Calculated properties

r2SCAN run on CaLuAlO4 in I4mm finished: volume = 10.9 Å³ per atom
r2SCAN run on rhombohedral Nb2Co2GeSi in No. 160 finished: volume = 14.9 Å³ per atom
r2SCAN run on rhombohedral VWC2 in No. 160 finished: volume = 9.7 Å³ per atom
r2SCAN run on cubic HfTaTc2 in No. 225 finished: volume = 16.5 Å³ per atom